| Compound | Case | Method | Remark | Reaction energy per molecule (from the uncoated surface and the gas, negative if favourable) [eV] |
|---|---|---|---|---|
| bare GaN(10-10) | ordered monolayer of the amine C6H7N (R-NH2 → RNH2*, R = phenyl), 2.43 molecules per nm², 2 per cell | BEEF-vdW on rev-vdW-DF2 geometries | not checked against measurements; protons moved, so the layer isn't quite the equation's product | -2.09 |